Computed values

Formula & Space group & System & Functional & Volume [Å³ per atom] \\
\hline
Fe3PtNi4 & R-3m & +2.25% biaxial strain in the (0001) plane & EAM (force field) & 11.6 \\
ZrVN2 & P4/mmm & - & MACE-MPA-0 (machine-learned potential) & 10.8 \\